Simulation summary

Formula & Space group & Theory & Result \\
\hline
V2MoCr8 & C2/m & r²SCAN & main component V$_{zz}$ of the EFG tensor at V -0.09 ×10²¹ V/m²; electric field gradient asymmetry η at the vanadium nucleus 0.19; magnitude of C$_Q$(V) 0.118 MHz; max. NQR freq. (V) 0.025 MHz; main component V$_{zz}$ of the EFG tensor at Mo 0.57 ×10²¹ V/m²; electric field gradient asymmetry η at the molybdenum nucleus 0.40 \\
BiNbNiSe$_3$ & P2$_1$/m, no. 11 & r²SCAN & main component V$_{zz}$ of the EFG tensor at Bi -46.5 ×10²¹ V/m²; electric field gradient asymmetry η at the bismuth nucleus 0.83; magnitude of C$_Q$(Bi) 475 MHz; max. NQR freq. (Bi) 74.6 MHz; main component V$_{zz}$ of the EFG tensor at Ni 2.23 ×10²¹ V/m²; electric field gradient asymmetry η at the nickel nucleus 0.79 \\
Na2PbRh2O6 & C2/m & r²SCAN & main component V$_{zz}$ of the EFG tensor at Na 0.83 ×10²¹ V/m²; electric field gradient asymmetry η at the sodium nucleus 0.92; magnitude of C$_Q$(Na) 2.09 MHz; max. NQR freq. (Na) 1.18 MHz; main component V$_{zz}$ of the EFG tensor at Pb 25.3 ×10²¹ V/m²; electric field gradient asymmetry η at the lead nucleus 0.21 \\
C$_{12}$H$_{14}$Cl$_4$N$_4$O$_2$Pt & P$\bar{1}$, no. 2 & r2SCAN+rVV10 & main component V$_{zz}$ of the EFG tensor at O -14.3 ×10²¹ V/m²; electric field gradient asymmetry η at the oxygen nucleus 0.36; magnitude of C$_Q$(O) 8.88 MHz; max. NQR freq. (O) 2.60 MHz \\
Ca2SnBiN & P4/mmm & r²SCAN & main component V$_{zz}$ of the EFG tensor at Ca -7.23 ×10²¹ V/m²; electric field gradient asymmetry η at the calcium nucleus 0.14; magnitude of C$_Q$(Ca) 7.13 MHz; max. NQR freq. (Ca) 1.53 MHz; main component V$_{zz}$ of the EFG tensor at Sn -2.67 ×10²¹ V/m²; electric field gradient asymmetry η at the tin nucleus 0.00 \\
YNiAuSi2 & I-4m2 & r²SCAN & main component V$_{zz}$ of the EFG tensor at Y 0.53 ×10²¹ V/m²; electric field gradient asymmetry η at the yttrium nucleus 0.00; main component V$_{zz}$ of the EFG tensor at Ni 0.12 ×10²¹ V/m²; electric field gradient asymmetry η at the nickel nucleus 0.00; magnitude of C$_Q$(Ni) 0.474 MHz; max. NQR freq. (Ni) 0.237 MHz \\
Rb$_2$CeAcSe$_4$ & P2/m, no. 10 & r2SCAN+rVV10 & main component V$_{zz}$ of the EFG tensor at Ac 12.0 ×10²¹ V/m²; electric field gradient asymmetry η at the actinium nucleus 0.32 \\
HgC$_4$N$_3$H$_5$Cl$_2$ & P2$_1$/m, no. 11 & r2SCAN+rVV10 & main component V$_{zz}$ of the EFG tensor at Cl 11.8 ×10²¹ V/m²; electric field gradient asymmetry η at the chlorine nucleus 0.58; magnitude of C$_Q$(Cl) 23.3 MHz; max. NQR freq. (Cl) 12.3 MHz \\
BaV$_2$O$_4$(SeO$_3$)$_2$·H$_2$O & P2$_1$/c, no. 14 & r²SCAN & main component V$_{zz}$ of the EFG tensor at Ba 8.09 ×10²¹ V/m²; electric field gradient asymmetry η at the barium nucleus 0.50; magnitude of C$_Q$(Ba) 46.2 MHz; max. NQR freq. (Ba) 24.0 MHz \\
YPt$_6$Ga & P4/mmm, no. 123 & r²SCAN & main component V$_{zz}$ of the EFG tensor at Y 0.56 ×10²¹ V/m²; electric field gradient asymmetry η at the yttrium nucleus 0.00; main component V$_{zz}$ of the EFG tensor at Ga -1.23 ×10²¹ V/m²; electric field gradient asymmetry η at the gallium nucleus 0.00; magnitude of C$_Q$(Ga) 5.07 MHz; max. NQR freq. (Ga) 2.54 MHz \\
LaPd$_4$CuSn$_2$ & R$\bar{3}$m, no. 166 & r²SCAN & main component V$_{zz}$ of the EFG tensor at La -4.73 ×10²¹ V/m²; electric field gradient asymmetry η at the lanthanum nucleus 0.00; magnitude of C$_Q$(La) 23.6 MHz; max. NQR freq. (La) 5.05 MHz; main component V$_{zz}$ of the EFG tensor at Cu 0.07 ×10²¹ V/m²; electric field gradient asymmetry η at the copper nucleus 0.00 \\
Li$_2$MgH$_4$ & Pbam, no. 55 & r²SCAN & main component V$_{zz}$ of the EFG tensor at Li 0.056 ×10²¹ V/m²; electric field gradient asymmetry η at the lithium nucleus 0.13; magnitude of C$_Q$(Li) 0.054 MHz; max. NQR freq. (Li) 0.027 MHz; main component V$_{zz}$ of the EFG tensor at Mg 0.75 ×10²¹ V/m²; electric field gradient asymmetry η at the magnesium nucleus 0.35 \\